Zr6PtPb [F4132] by r²SCAN → formation energy per atom -0.5 eV atom⁻¹
Mg15CdTe32 [R-3] by HSEsol → formation energy per atom -0.7 eV atom⁻¹